First-principles data

Crystal & Symmetry & Case & Theory & Remark & Result \\
\hline
surface reaction Al(C2H5)3_ads → Al(C2H5)2_ads + C2H5_ads at the Al/Ni-terminated (110) surface of NiAl & - & - & harmonic transition-state theory on RPBE//rev-vdW-DF2 & the reactant is unbound in this method, so this means little & decadic logarithm of the forward rate coefficient in s⁻¹ at 200 °C 10.6; decadic logarithm of the forward rate coefficient in s⁻¹ at 300 °C 11.1; decadic logarithm of the forward rate coefficient in s⁻¹ at 400 °C 11.4 \\
pair of neutral V and Hg atoms in vacuum & - & lowest state found, E_int/Vnn, with Vnn the nuclear repulsion energy & scalar-relativistic r²SCAN & not checked against measurements; r2SCAN's free V atom has a configuration that isn't the lowest in CCSD(T) & screening function Φ(R = 1 Å) 0.00644; screening function Φ(R = 1.1 Å) 0.00460; screening function Φ(R = 1.2 Å) 0.00331; screening function Φ(R = 1.3 Å) 0.00240; screening function Φ(R = 1.4 Å) 0.00174; screening function Φ(R = 1.5 Å) 0.00125 \\
(243) scandium trialuminide surface & - & L12 structure, unreconstructed, vicinal to (111), second lowest-energy edge termination in PBEsol at midway chemical potentials, whose least coordinated atom is Al with 6 neighbours, with 0.33 fewer Sc atoms per period than the crystal and its terraces would have & r²SCAN+rVV10 on rescaled PBEsol geometries & not checked against measurements & surface energy (chemical potentials midway between the pure elements' limits) 1.77 J/m^2 \\
gaseous GeH3(NCO)⁻ & - & doublet, anion of: (isocyanato)germane & ωB97X-D3(BJ) & - & ZPE 0.890 eV; lowest harmonic frequency 60 cm-1; ω_max (harmonic) 2240 cm-1 \\
diamond cubic silicon & - & substitutional Mn atom, charge 0, spin 3/2, about C3v symmetry, nucleus: Si with 3 Si at 2.33 to 2.36 Å and 1 Mn at 2.48 Å, 2.48 Å from the atom with the most spin, mean of 3 alike & PBEsol on HSE06 geometries & may be spin-contaminated & spin density integrated over the atom's Voronoi cell -0.095 electrons \\
hydrogenated a-C containing 36 atom % H (C96H54 supercell) & - & reaction C=C + H2O → C(OH)-CH of one molecule with one C=C bond, at one 1.34 Å bond picked for a low transition state, with the attacked C bonded to 3 C, and the double bond's other C to 1 H and 2 C at angles of 116° and 128° to the bond, at the transition state & r²SCAN+rVV10 & the glass is a bond-switching model & imaginary frequency (rest of the glass fixed) 1236 cm-1; distance from the attacked C to the double bond's other C 1.43 Å; distance of the molecule's oxygen atom from the attacked carbon atom 2.31 Å; separation between the incoming molecule's O and the transferred H 1.45 Å; distance from the double bond's other C to the transferred H 1.22 Å \\
the second transition state in the aqueous cleavage of the Si-O bond of Si(OH)3-OH by NH3 & - & 3 further explicit waters, etchant at 1 mol/L, associative path; at this point: 2 H transfers & ωB97M-V/SMD//B3LYP-D4 & - & WBI(Si–O_leaving) 0.46; intrinsic atomic orbital (IAO) charge on the Si center 1.86 e; IAO charge on the leaving O -0.75 e \\
a free-standing (111) film of 5 cation layers cut from non-polar orthorhombic (Pbcn) Hf0.5Zr0.5O2 & - & indexed on a 4.9 × 5.7 × 5.2 Å cell, Hf and Zr in alternate planes, with 2 H2O taken up on each face per 48 Å² cell & r²SCAN+rVV10 & not checked against measurements; sensitive to the arrangement of H & mean bond length of OH with 2 nearest-neighbour cations at the face of lower vacuum energy 2.15 Å; average net Bader charge of OH with 2 cation neighbors at the lower-vacuum-level surface -0.68 e; average bond length of H2O bonded to 1 cation on the surface with the lower vacuum level 2.22 Å; atoms-in-molecules (AIM) charge averaged over H2O species bonded to 1 cation on the face with the lower-lying vacuum level 0.01 e \\
exchange reaction WO2Cl2(g) + Zn(C2H5)2(g) → WO2(C2H5)Cl(g) + Zn(C2H5)Cl(g) & - & - & PBE0-D3(BJ)//ωB97X-D3(BJ) & not checked against measurements & enthalpic barrier at 298 K from infinitely separated reactants along the singlet reaction path -3.1 kJ/mol \\
ordinary oxygen site in the vicinity of the interface of amorphous HfO2 on amorphous InGaZn4O7 & - & 3.1 Å into the amorphous HfO2 from interface 2, total charge +1, reaction: O-H → H on another O, sought towards the channel's middle & DFT (r2SCAN) & one path at one site in one model; the products have a lower arrangement; only H's modes are counted, with one too many at the saddle; not checked against measurements & ZPE correction to the forward barrier (H) -0.080 eV; zero-point correction to the forward migration or reaction barrier for ²H -0.057 eV; ΔZPE‡_rev (H) -0.106 eV; zero-point contribution to the barrier of the back reaction with deuterium -0.075 eV; zero-point energy of the products minus that of the reactants, with hydrogen 0.026 eV; reaction ZPE change, products minus reactants, with D 0.018 eV \\
the reaction CoCl2* → CoCl* + Cl* on Si-terminated CoSi2(111) & - & - & r²SCAN+rVV10//rev-vdW-DF2 & the same calculation in rev-vdW-DF2 missed its lab check & energy barrier for the surface reaction from the adsorbed initial state 0.30 eV; energy of the activated complex relative to the reactant in the gas phase -2.69 eV \\
indium phosphide & No. 216 & H interstitial at the (111) intrinsic stacking fault, in the q = +1 charge state & r²SCAN (VASP) & - & QTAIM charge of H at the energetically most favorable site in the fault -0.5 e; distance from H to its nearest P neighbour at the most energetically favourable site in the fault 1.420 Å; Bader charge of H far from the fault -0.5 e; smallest hydrogen–phosphorus separation well away from the fault 1.419 Å \\
180° domain wall on (010) in ferroelectric orthorhombic Pca2_1 HfO2 with H substituted for O at the wall & - & tetragonal order retained and polar layers in registry across the DW, defect charge +1, site (0.25, 0.25, 0.25) of the nonpolar reference cell, O site coordination 4, 1 defect/53 Å² of DW, DW propagation by intra-tetrahedral O displacement & LDA on r²SCAN+rVV10 geometries & not checked against measurements & Eb of the pristine domain wall (same wall area) 0.191 eV \\
clean Mo(110) & - & reaction SiH2(NEt2)2 → SiH(NEt2)2* + H* (SiH2(NEt2)2 = bis(diethylamino)silane) at a full inhibitor layer of (dimethylamino)trimethylsilane (bound by SiMe3(NMe2) → SiC5H14N* + ½ H2; 2.0 per nm²), 1.54 nm² surface unit cell, gas-phase pressure of 10 Pa & transition-state theory on optB88-vdW//r²SCAN+rVV10 & not checked against measurements; from a constrained structure, not a true saddle; the inhibitors move aside, over an unknown barrier; the top may be a constrained point on the way into the layer; with estimated vibrations & log10 of net reaction events per site per second at 150 °C, disregarding competing reactions -3.1; log10 of net reaction events per site per second at 250 °C, disregarding competing reactions -3.1; log10 of net reaction events per site per second at 350 °C, disregarding competing reactions -3.0 \\
gas-phase reaction SnEtCl3 → SnHCl3 + C2H4 & - & - & PBE0-D3(BJ) & not checked against measurements & 298 K reaction enthalpy 147.1 kJ/mol; reaction entropy change at 298 K, 1 bar 142 J/(mol K) \\
Cl-adsorbed AlN(10-10) (θ = 6.5 Cl/nm², initially adsorbate-free surface) & - & reaction HCl(g) → Cl(surface) + 1/2 H2(g), in-plane supercell area: 0.93 nm2 & rev-vdW-DF2//r²SCAN+rVV10 & not checked against measurements; a rebuilt layer, which a real surface needn't reach & mean differential reaction energy over the range from zero to this coverage -1.29 eV \\